Computed values

H$_{3}$PO$_{4}$-induced splitting of SiF$_{3}$-OSi(OH)F$_{2}$ (SiO$_{2}$ model cluster) at its Si–O bond under aqueous conditions, with 3 extra explicit water molecules and 1 M etchant, via an associative route; ωB97M-V/SMD//B3LYP-D4 (remark: this method missed its lab check); Gibbs energy of the second intermediate relative to the separated reactants (adduct, 25 °C): 3.0 kJ/mol; Gibbs energy of the product complex relative to the separated reactants (25 °C): 16.0 kJ/mol